Calculated properties

* orthorhombic K₂HgTiO₄ (#38): r2SCAN+rVV10 magnetization M 0.00 μ_B/atom
* orthorhombic SeIBr₂ (#44): r2SCAN+rVV10 magnetization M 0.00 μ_B/atom